[HSE06-D3(BJ)//r2SCAN+rVV10] clean bixbyite-type In2O3(111), etch step *OH + *OH → *O + H2O(g) (H2O forming from OH and a neighbouring OH; once the site has reacted with 2 HBr), 1.78 nm² cell (remark: not checked against measurements; the initial surface may have a lower form): reaction barrier = 1.50 eV
[RPBE//r2SCAN+rVV10] otherwise uncovered (2×1) Si(001) with SB steps in the rebonded configuration, reaction SiCl3* → SiCl2* + Cl* (decomposition of an adsorbed fragment; the group's Cl moves to a surface Si atom that is two bonds from its site, and its Si atom bonds to a surface Si atom that is bonded to its site) at two neighbouring rebonded atoms at a step's foot (Si-SiCl3 and Si-Cl), 4.73 nm² cell (remark: r2SCAN+rVV10 missed its lab check on barriers; a bare dimer is flat rather than buckled in some state; its electronic state is in doubt; the steps were kept buckled, though a level form with spins is lower in some methods): activation energy Ea = 0.67 eV, ΔE‡_rev = 1.05 eV
[r2SCAN+rVV10] bare diamond(100) with symmetric dimers (2×1), etch step XeF2(g) → F (on 1 C) + XeF (on 1 C) (XeF2 breaking its Xe-F bond), 1.01 nm² cell (remark: not checked against measurements; r2SCAN+rVV10's magnetism here may be an artefact): E_act (adsorbed reactants → TS) = 0.11 eV, transition-state energy minus the sum of the isolated reactant energies = -0.27 eV, backward activation energy Ea,b = 2.58 eV, overall forward barrier (maximum energy rise between any two states in reaction order) = 0.11 eV
[r2SCAN+rVV10] vitreous Si2N2O, reaction Si-O + CH3OH → Si-OCH3 + H-O of one molecule with one Si-O bond, at one 1.64 Å bond picked as typical, with the attacked Si bonded to 1 O and 3 N, and the leaving O to 2 Si at an angle of 128° to the bond (remark: barely checked against measurements; a learned potential made the glass; other bonds change too; probably about 0.2 eV too low, to judge by coupled cluster on molecules; includes the molecule's move from another atom, where it may react more easily; the attacked bond doesn't fully break): activation energy Ea from the lowest-energy pre-reaction state at the bond = 2.89 eV
[rev-vdW-DF2//r2SCAN+rVV10] Ge-terminated Si(001)-(2×1), clean apart from the reaction site, with Ge as the top atomic layer, reaction GeCl3* → GeCl2* + Cl* (decomposition of an adsorbed fragment; the group's Cl moves to a surface Ge atom that is two bonds from its site, and its Ge atom bonds to a surface Ge atom that is two bonds from its site) at the two atoms of one dimer (Ge-GeCl3 and Ge-Cl), 2.36 nm² cell (remark: r2SCAN+rVV10 missed its lab check on barriers; a state with two lone dangling bonds may have a lower, spin-polarized form; may be too high, as neighbouring dimers tilt alike at a saddle): activation energy Ea = 0.53 eV, ΔE‡_rev = 0.46 eV
[r2SCAN+rVV10] Ru(10-10) whose terrace holds 9.8 F atoms per nm², etch step *RuO2 + *F → RuO2F(g) (the Ru is an adatom, and takes F from the terrace), 0.92 nm² cell (remark: not checked against measurements; r2SCAN+rVV10's magnetism here may be an artefact): energy barrier = 0.07 eV, ETS − E_products(ads) = 0.04 eV
[HSE06-D3(BJ)//r2SCAN+rVV10] bare GaP(110), reaction AsH2C(CH3)3(g) → AsHC(CH3)3* + H* (dissociative adsorption; AsHC(CH3)3 goes to the Ga atom and H to the P atom) at two bonded surface atoms (bare Ga and bare P), 1.25 nm² cell (remark: r2SCAN+rVV10 missed its lab check on barriers): E_act (adsorbed reactants → TS) = 1.17 eV, energy of the activated complex with the isolated reactants taken as zero = -0.14 eV, barrier ΔE‡ to the back reaction = 1.20 eV
[HSE06-D3(BJ)//r2SCAN+rVV10] (101) face of α-cristobalite (SiO2) bearing 4.9 single silanols (≡Si–OH) per square nanometre, reaction O-H* + Si2Cl6 + NMe3 → O-Si(SiCl3)Cl2* + NMe3·HCl (first ligand exchange; SiCl3 = trichlorosilyl), 1.63 nm² cell (remark: r2SCAN+rVV10 missed its lab check on barriers; a higher saddle may lie on the way; other bonds change too; the relay never takes the proton): activation energy from an intermediate = 1.31 eV, energy of the activated complex with the isolated reactants taken as zero = -1.04 eV, transition-state energy relative to the adsorbed products = 1.81 eV, overall energy barrier including desorption (largest rise from any state to a subsequent one) = 1.43 eV
[ωB97M-V//r2SCAN+rVV10] α-phase Al2O3(0001) surface after hydroxylation, with an areal density of bridging OH of 15.3 nm⁻², reaction Fe(CO)5 → Fe(CO)4* + CO (neutral ligand's displacement), 1.37 nm² cell (remark: not checked against measurements): barrier height referenced to the adsorbed state = 1.72 eV, ΔE‡ measured from the infinitely separated reactants = 1.08 eV, barrier for the back reaction of the adsorbed products = 0.83 eV, overall energy barrier including desorption (largest rise from any state to a later one) = 1.72 eV
[r2SCAN+rVV10] bare (10-10)-oriented wurtzite ZnO surface, etch step (*Cl)2(*O)2(*OH)Zn → the surface without it + ZnCl2(g) (ZnCl2 leaving; once the site has reacted with 2 HCl), 1.34 nm² cell (remark: not checked against measurements; a higher saddle may lie on the way; the products lie above the transition state; the saddle covers only part of the step; the saddle may be that of another motion): reaction barrier = 1.30 eV, overall energy barrier (largest increase from any state to a subsequent one, including desorption) = 3.37 eV
[r2SCAN+rVV10] hydrogen-passivated germanium (110) surface, reaction SiH3CH3(g) + H* → SiH2CH3* + H2(g) (exchange with a surface group; the two bonds swap partners) at a surface Ge atom, 1.36 nm² cell (remark: not checked against measurements): barrier height referenced to the adsorbed state = 2.22 eV, ΔE‡ measured from the infinitely separated reactants = 2.03 eV, barrier for the back reaction of the adsorbed products = 2.34 eV, overall energy barrier including desorption (largest rise from any state to a later one) = 2.22 eV
[RPBE//r2SCAN+rVV10] β-Si3N4(0001) with respective NH2 and NH surface densities of 6.0 and 6.0 nm⁻², reaction N-H* + TiCp(NMe2)3 → N-Ti(C5H5)(NMe2)2* + HNMe2 (first ligand exchange), 1.50 nm² cell (remark: r2SCAN+rVV10 missed its lab check on barriers): E_act (adsorbed reactants → TS) = 2.19 eV, energy of the activated complex with the isolated reactants taken as zero = 2.75 eV, transition-state energy relative to the adsorbed products = -0.24 eV
[PBE0-D3(BJ) on r2SCAN+rVV10 geometries] vitreous MgSiO3, reaction Mg-O + NH3 → Mg-NH2 + H-O of one molecule with one Mg-O bond, at one 1.91 Å bond picked for a low transition state, with the attacked Mg bonded to 5 O, and the leaving O to 1 Si and 2 Mg at angles of 88° and 170° to the bond (remark: barely checked against measurements; a learned potential made the glass; other bonds change too; probably about 0.2 eV too low, to judge by coupled cluster on molecules; the search is unsure in glasses with a metal; includes the molecule's move from another atom, where it may react more easily; the attacked bond doesn't fully break): activation energy Ea from the lowest-energy pre-reaction state at the bond = 1.18 eV
[rev-vdW-DF2//r2SCAN+rVV10] θ-TaN(0001), with a full layer of NH in the places of the next N, reaction N-H* + InMe3 → N-InMe2* + CH4 (first ligand exchange), 0.89 nm² cell (remark: r2SCAN+rVV10 missed its lab check on barriers; a structure isn't fully relaxed; its electronic state is in doubt): barrier height referenced to the adsorbed state = 0.95 eV, ΔE‡ measured from the infinitely separated reactants = 0.46 eV, barrier for the back reaction of the adsorbed products = 1.60 eV, overall energy barrier including desorption (largest rise from any state to a later one) = 0.95 eV
[r2SCAN on r2SCAN+rVV10 geometries] amorphous La2Si2O7, reaction La-O + NH3 → La-NH2 + H-O of one molecule with one La-O bond, at the bond with the lowest transition state found (remark: barely checked against measurements; a learned potential made the glass; probably about 0.2 eV too low, to judge by coupled cluster on molecules; the search is unsure in glasses with a metal; the attacked bond doesn't fully break): activation energy Ea from the lowest-energy pre-reaction state at the bond = 1.07 eV
[rev-vdW-DF2//r2SCAN+rVV10] hydroxylated m-HfO2(001) (7.6 bridging OH nm⁻²), reaction O-H* + Ta(NMe2)5 → O-Ta(NMe2)4* + HNMe2 (first ligand exchange), 1.06 nm² cell (remark: r2SCAN+rVV10 missed its lab check on barriers; crowded by its periodic images): barrier height referenced to the adsorbed state = 0.32 eV, ΔE‡ measured from the infinitely separated reactants = -0.60 eV, barrier for the back reaction of the adsorbed products = 0.17 eV
[rev-vdW-DF2//r2SCAN+rVV10] clean In0.5Ga0.5As(110), etch step *Ga + *AsH2 + HF(g) → *Ga-F + AsH3(g) (HF turning AsH2 into AsH3, with its F going to Ga; once the site has reacted with 2 HF), 1.46 nm² cell (remark: not checked against measurements; a higher saddle may lie on the way; the alloy is an ordered stand-in; the saddle covers only a later part of the step): E_act (adsorbed reactants → TS) = 0.51 eV, transition-state energy minus the sum of the isolated reactant energies = 0.01 eV
[r2SCAN+rVV10] amorphous InGaZnO4 surface with 6.9 OH groups per square nanometer, reaction O-H* + SnBr4 → O-SnBr3* + HBr (first ligand exchange), 1.16 nm² cell (remark: this method missed its lab check on barriers; a higher saddle may lie on the way; a lower path may exist; no saddle was found; one patch of a glass that a learned potential made; other bonds change too): E_act (adsorbed reactants → TS) = 1.33 eV, overall energy barrier including desorption (largest rise from any state to a subsequent one) = 1.33 eV
[rev-vdW-DF2//r2SCAN+rVV10] CuCl(110) facet, ligand transfer Cl* + Hhfac → hfac* + HCl, which hands hfac to a top Cu atom (originally bonded to 3 Cl), 1.60 nm² cell (remark: r2SCAN+rVV10 missed its lab check on barriers; a lower path may exist; no saddle was found; the product has a lower form; the whole slab distorted, so it may not be the real surface): E(TS) − E(adsorbed state) = 1.60 eV, overall barrier including desorption (largest rise from any state to a later one) = 1.60 eV
[RPBE//r2SCAN+rVV10] clean InAs(001) β2(2×4), reaction PH3(g) → PH2* + H* (dissociative adsorption; PH2 goes to the In atom and H to the As atom) at a threefold atom at the trench's edge and the dimer atom that it bears (bare In and bare As), 2.96 nm² cell (remark: r2SCAN+rVV10 missed its lab check on barriers): barrier height referenced to the adsorbed state = 1.08 eV, ΔE‡ measured from the infinitely separated reactants = 0.99 eV, ΔE‡_rev = 1.03 eV
[r2SCAN+rVV10] InN(000-1) surface with hydrogen adatoms, reaction CH3(g) + H* → CH4(g) (abstraction by a radical) at a surface N atom, H on three top atoms in four, 1.30 nm² cell (remark: this method missed its lab check on barriers): barrier height referenced to the adsorbed state = 0.45 eV, ΔE‡ measured from the infinitely separated reactants = 0.23 eV, barrier for the back reaction of the adsorbed products = 0.41 eV
[RPBE//r2SCAN+rVV10] Cu(111) surface, no adsorbates or surface termination groups, reaction Pt(MeCp)Me3 → Pt(MeCp)Me2* + Me* (dissociative adsorption), 0.88 nm² cell (remark: r2SCAN+rVV10 missed its lab check on barriers; a higher saddle may lie on the way; crowded by its periodic images): barrier height referenced to the adsorbed state = 0.14 eV, ΔE‡ measured from the infinitely separated reactants = 2.20 eV, max(Ej − Ei) over all states i and later states j of the reaction path = 2.20 eV
[rev-vdW-DF2 on r2SCAN+rVV10 geometries] amorphous SiC:H with a hydrogen content of 42 at.% (simulation cell Si40C44H60), reaction Si-H + HBr → Si-Br + H2 of one molecule with one Si-H bond, at one 1.48 Å bond picked as typical, with the attacked Si bonded to 1 H, 1 C and 2 Si, and the leaving H to 1 Si (remark: barely checked against measurements; the glass is a bond-switching model; other bonds change too; probably about 0.2 eV too low, to judge by coupled cluster on molecules; the highest of 2 saddles; the molecule is no longer intact at the start; a higher saddle may lie on the way): activation energy Ea from the lowest-energy pre-reaction state at the bond = 1.75 eV
[ωB97M-V//r2SCAN+rVV10] clean GaSb (110), reaction NH3(g) → NH2* + H* (dissociative adsorption; NH2 goes to the Ga atom and H to the Sb atom) at two bonded surface atoms (bare Ga and bare Sb), 1.58 nm² cell (remark: r2SCAN+rVV10 missed its lab check on barriers): barrier height referenced to the adsorbed state = 2.29 eV, ΔE‡ measured from the infinitely separated reactants = 1.05 eV, ΔE‡_rev = 0.83 eV